DFT results

Compound; Space group; Case; Functional; Remark; Result
a single Ru adatom at a B step (with a triangular microfacet), with Sn in every third site of its edge, of Ru(0001); -; -; r2SCAN+rVV10; "this method missed its lab check on barriers; the program warned about an electronic state; functionals disagree on its spin; the slab's magnetism may be an artefact; the added element's arrangement is assumed"; "upper-terrace diffusion barrier (hopping) 0.646 eV; diffusion barrier for hopping along the lower step edge 1.112 eV; E_a for step descent by hopping (initial state at the upper step edge) 0.759 eV; excess energy of the hop-down transition state over the terrace-hop transition state 0.489 eV; E_a for step descent by exchange (initial state at the upper step edge) 0.372 eV; Ehrlich–Schwöbel barrier via atomic exchange (saddle-point energy at the step minus that on the terrace) 0.102 eV"
aqueous equilibrium [Zr(OH)2(H2O)6]²⁺ + NO3⁻ + H⁺ ⇌ [Zr(NO3)(OH)(H2O)5]²⁺ + 2 H2O; -; ligand, in any protonation state: nitrate; PBE0-D3(BJ)/SMD//B3LYP-D4 with no outer waters and a literature proton hydration energy; not checked against measurements, and ωB97M-V/SMD's mean absolute error on binding constants is 8.1 log units; log K at 25 °C 4.2
molybdenite (MoS2); P63/mmc; Si_Mo defect; r2SCAN+rVV10; this charge state isn't settled; Bader charge on Si for defect charge state q = 0 2.35 e
gas-phase reaction BBr3 + NH3 → BBr2(NH2) + HBr; -; -; r2SCAN-D4//PBE0-D3(BJ); "not checked against measurements; the barrier from the reactants' complex may be much higher"; ΔH‡ (298 K), one step, relative to separated reactants -11.9 kJ mol⁻¹
4H-SiC; -; N_C defect, polytype 4H, site C_h, q = +1, N_def = 1E20 cm^-3, carrier scattering excluded; HSE06 (partly with r2SCAN force constants) + T-matrix and Boltzmann transport; "the same calculation in r2SCAN missed its lab check on dopants that give free carriers; the defect's scattering is probably a little low"; "mean phonon relaxation rate due to defect scattering at 2 THz 0.0024 ns⁻¹; mean phonon relaxation rate due to defect scattering at 3 THz 0.013 ns⁻¹; mean phonon relaxation rate due to defect scattering at 4 THz 0.045 ns⁻¹; mean phonon relaxation rate due to defect scattering at 6 THz 0.29 ns⁻¹; mean phonon relaxation rate due to defect scattering at 8 THz 1.5 ns⁻¹; mean phonon relaxation rate due to defect scattering at 12 THz 9.3 ns⁻¹"
freestanding (111)-oriented film of cubic ZrO2 (P-43m, 5 cation layers thick); -; H2O uptake: 4 per 45 Å² per face; LDA on r2SCAN+rVV10 geometries; "not checked against measurements; the film left that phase as it relaxed, and what it became depends on the search"; "surface excess energy per unit area relative to the parent crystal and gaseous H2O at 0 K, averaged over both sides -0.685 J/m2; energy with respect to the bulk monoclinic (P21/c) phase and isolated H2O at 0 K -128.0 meV per cation"
amorphous InGaZnO4 (cooled at 3 K/ps); -; O atom (neighbours Ga at 1.84 Å (which has 4 O), Ga at 1.86 Å (4 O), In at 2.19 Å (5 O)), defect-free, quenched sample 2, 1 eV broadening, energy scale calibrated to ZnO's measured peak; r2SCAN with a full core hole; "not checked against measurements; a learned potential made the glass"; "O K-edge absorption intensity at the top of peak 1 of 3 (as a cross section) 1.15 Mb; O K-edge XAS peak cross-section (peak 2 of 3) 0.38 Mb; absolute height of the 3rd of 3 oxygen K-edge absorption peaks 0.42 Mb"
zinc blende AlP; -; C_P defect, charge state -1, free-carrier scattering neglected, defect concentration 1 × 10²⁰ cm⁻³; r2SCAN + T-matrix and Boltzmann transport; "this method missed its lab check on dopants that give free carriers; the defect's scattering is probably a little low"; "mean phonon relaxation rate due to defect scattering at 1 THz 0.035 ns⁻¹; mean phonon relaxation rate due to defect scattering at 1.5 THz 0.21 ns⁻¹; mean phonon relaxation rate due to defect scattering at 2 THz 0.86 ns⁻¹; mean phonon relaxation rate due to defect scattering at 3 THz 6.9 ns⁻¹; mean phonon relaxation rate due to defect scattering at 4 THz 35 ns⁻¹; mean phonon relaxation rate due to defect scattering at 6 THz 130 ns⁻¹"
Ga(OH)2(H2O)-OGa(OH)2(H2O) cluster model of Ga2O3 at the second transition state of Ga–O cleavage by HF(aq) with H3O⁺(aq); -; "3 further explicit waters, etchant at 1 mol/L, its parts already together, a path on which the metal first binds the new group; at this point: Ga-O breaks and H transfer"; B3LYP-D4/C-PCM; -; "length of the Ga–O bond to the leaving group 2.977 angstrom; imaginary frequency magnitude 69 cm⁻¹"
gas-phase dissociative ionization e⁻ + Ga(NHMe) → Ga⁺ + NHMe + 2 e⁻; -; -; r2SCAN-D4//ωB97X-D3(BJ); not checked against measurements; thermochemical threshold E_th(0 K) 9.37 eV
interstitial O in non-crystalline Ga-Zn oxide of metal ratio Ga:Zn = 1:1; -; site where it relaxes to a peroxide ion in the 0 charge state, one O coordinated to Zn at 1.96 and 1.98 Å, the other to Ga at 1.91 Å and Zn at 2.17 Å, Fermi level at the CBM, relative to ½O2; HSE06 (relaxed in HSE06); "a learned potential made the glass; not checked against measurements, and a related check on crystals missed; one site in one model"; "formation energy in charge state 0 0.92 eV; formation energy in charge state -1 -0.15 eV; formation energy in charge state -2 -1.71 eV"
isolated system of one neutral chromium atom and one neutral osmium atom; -; lowest electronic state found, head-on collision, vs. center-of-mass energy; scalar-relativistic ωB97M-V; not checked against measurements; "classical turning point at 300 eV 0.844 angstrom; classical turning point at 1000 eV 0.637 angstrom; classical turning point at 3000 eV 0.4587 angstrom"
electron-induced dipolar dissociation of gaseous Mg(OH)2 into Mg(OH)⁺ and OH⁻; -; -; PBE0-D3(BJ)//ωB97X-D3(BJ); not checked against measurements; thermochemical threshold E_th(0 K) 10.38 eV
gas-phase dissociation AcOEt⁺ → CH3CHOC(O)CH3 + H⁺; -; parent molecule: ethyl acetate; ωB97M-V//ωB97X-D3(BJ); not checked against measurements; D(0 K) 7.67 eV
monoclinic HfO2; -; C_i defect, q = -1, S = 1/2, approximately C1 symmetry; HSE06 hybrid DFT; this charge is never the stable one; "integrated spin density summed over all C sites 0.60 electrons; integrated spin density summed over all Hf sites 0.10 electrons; integrated spin density summed over all O sites 0.30 electrons"
gas-phase dissociative electron attachment e⁻ + GeHMe → GeMe⁻ + H; -; -; CCSD(T)//ωB97X-D3(BJ); not checked against measurements; thermochemical threshold E_th(0 K) 2.09 eV
methylated a-SiO2 (SiOCH model) with 2.8 Si-CH3 and 1.4 OH per nm²; -; "TaCl5 adsorbed on a full inhibitor layer of (dimethylamino)trimethylsilane (bound by SiMe3(NMe2) + H* → SiC3H9* + C2H7N; 0.7 per nm²), supercell area of 1.45 nm²"; rev-vdW-DF2//r2SCAN+rVV10; "not checked against measurements; one patch of a glass that a learned potential made; the slab may have a lower form"; adsorption energy of the intact molecule, negative when bound -0.45 eV
Si; -; Te_Si defect, net charge +1, 1 unpaired e⁻, 1E20 defects/cc, temperature 300 K, relaxation-time approx., free-carrier scattering omitted; HSE06 (partly with r2SCAN force constants) + T-matrix and Boltzmann transport; "the same calculation in r2SCAN missed its lab check on dopants that give free carriers; leaves out scattering by the defect's spin or reorientation; from a small supercell, whose images affect the defect strongly"; "phonon frequency at 50% thermal conductivity accumulation 1.4 THz; phonon mean free path at 50% cumulative thermal conductivity 980 nm"
TiN (100), bare; -; "reaction [CH3S]* + Ru(EtCp)2 → EtCp* + [CH3S]Ru(EtCp) (Ru(EtCp)2 = bis(ethylcyclopentadienyl)ruthenium) at a full inhibitor layer of methanethiol (bound by MeSH → CH3S* + ½ H2; 6.2 per nm²), supercell area of 1.78 nm²"; r2SCAN+rVV10; "not checked against measurements; from a constrained structure, not a true saddle"; "E_TS relative to the separated reactants 5.43 eV; activation barrier from the adsorbed state 6.20 eV"
the Σ61 (11 1 0)[001] symmetric tilt grain boundary in bcc W; -; -; DFT (PBEsol); the same calculation in r2SCAN missed its lab check; E_GB 1.729 J/m2
Mo(110), with half a layer of O in threefold hollows (2×1); -; "Si atom (bonded to 3 H and N; Si-N 1.75 Å) of intact adsorbed trisilylamine, coverage 0.89 per nm²"; r2SCAN on r2SCAN+rVV10 geometries; at best metastable, as a reacted form is lower; "Si Bader charge (ground state) 2.73 e; Bader charge of Si with the core hole (hole charge included) 1.99 e; extra electrons in the adsorbate's Bader volumes with the core hole relative to the ground state (overestimate of charge transfer) 0.45"
wurtzite ZnO; P63mc; Zr on Zn's site, charge +2, atom: Zn with 4 O at 1.93 to 2.08 Å, 3.3 Å from the defect; HSE06 ΔSCF on r2SCAN geometries; such values missed their lab check, which had only other elements; Zn 2p BE shift vs. pristine crystal 1.07 eV
gas-phase ion-pair formation e⁻ + Mo(NtBu)H2 → Mo(NtBu)H⁺ + H⁻ + e⁻; -; -; PBE0-D3(BJ)//ωB97X-D3(BJ); not checked against measurements; thermochemical threshold E_th(0 K) 8.57 eV
all-amorphous Al2O3-on-InGa3Zn2O8 stack; -; "Ga atom (bonded to 4 O at 1.81 to 1.90 Å; 0.5 Å into the amorphous InGa3Zn2O8 from the interface) in a stack"; HSE06 hybrid DFT; one small model of the interface; net charge on Ga from ground-state IAO population analysis 1.08 e
an adatom of S on free-standing monolayer PdS2 (pentagonal); -; -; HSE06 hybrid DFT; "a hybrid suits the metal reservoir poorly; not checked against measurements"; "neutral formation energy referenced to α-S 0.85 eV; E_f (q = 0, S-rich) 0.85 eV; E_f (q = 0, Pd-rich) 1.49 eV"
orthorhombic (Pca2_1) Hf0.5Zr0.5O2(001) ferroelectric capacitor with Mo(110) electrodes at zero bias; -; MFM stack with abrupt interfaces, single-domain ordered-alloy FE of 8 cation layers, BCC molybdenum strained to the FE lattice, P counted from nonpolar cubic fluorite; PBEsol on r2SCAN+rVV10 geometries; "the same calculation in r2SCAN+rVV10 missed its lab check; includes any change in the interface's bonding"; ΔΦ_B for electrons (P away from electrode − P toward electrode) 0.21 eV
amorphous In-Zn mixed oxide with a molar In-to-Zn ratio of 2:1; -; "In atom (bonded to 6 O; 3.85 Å from the defect) at an O vacancy holding two H (charge 0; as two H on metals; the missing O was bonded to 4 In; nearest metals In at 2.1 Å, In at 2.2 Å, In at 2.7 Å, In at 3.0 Å and In at 3.5 Å)"; HSE06 on r2SCAN geometries; "such values missed their lab check, which had only other elements; a learned potential made the glass; the structure isn't a minimum in HSE06"; nuclear quadrupole interaction constant C_Q(¹¹⁵In) -276 MHz
gas-phase reaction CrO2H2 → CrO2H + H; -; -; CCSD(T)//PBE0-D3(BJ); "not checked against measurements; a large T1 diagnostic; the program warned about an electronic state"; ΔH_diss(298 K) of the bond 233.1 kJ mol⁻¹
otherwise H-covered GaN(0001), strained by +1.5% in its plane; -; reaction CH3* + H* → CH4(g) (recombinative desorption) at two neighbouring top atoms (Ga-CH3 and Ga-H), H on three top atoms in four, 1.08 nm² cell; transition-state theory on HSE06-D3(BJ)//r2SCAN+rVV10; r2SCAN+rVV10 missed its lab check on barriers; "log10 of the rate constant in s⁻¹ at 700 °C -0.5; log10 of the rate constant in s⁻¹ at 900 °C 1.8; log10 of the rate constant in s⁻¹ at 1100 °C 3.5"
ligand-exchange equilibrium [MoO2(OH)2(H2O)] + C2H6O2 ⇌ [MoO2(C2H5O2)(OH)(H2O)] + H2O in water; -; ligand, in any protonation state: ethylene glycol; ωB97M-V/SMD//B3LYP-D4 with 12 explicit outer waters plus a DLPNO-CCSD(T) correction found without them; not checked against measurements, and ωB97M-V/SMD's mean absolute error on binding constants is 1.8 log units; log K at 25 °C 7.1
reaction Al(Me-amd)(CH3)* → Al(CH3)* + Me-amd* on Al-terminated θ-CuAl2(001); -; Me-amd: N,N'-dimethylacetamidinate; harmonic transition-state theory on r2SCAN+rVV10//rev-vdW-DF2; the same calculation in rev-vdW-DF2 missed its lab check on barriers; "log₁₀ of the forward rate constant k_f (s⁻¹) at 200 °C 7.8; log₁₀ of the forward rate constant k_f (s⁻¹) at 300 °C 8.9; log₁₀ of the forward rate constant k_f (s⁻¹) at 400 °C 9.7; common logarithm of the rate constant of the back reaction in s⁻¹ per site, at 300 °C and unit coverages 8.8"
V_N near the interfaces of Si3N4 on polar-terminated GaN; -; 3.3 Å into the GaN from interface 2 (N-face (000-1) GaN against Si3N4), site bonded to 4 Ga; TASK; "one site in one model; a metastable level in HSE06; the same calculation in HSE06 missed its lab check"; "(+3/+2) charge transition level above the VBM of GaN 0.18 eV; (+2/+1) charge transition level above the VBM of GaN 0.07 eV"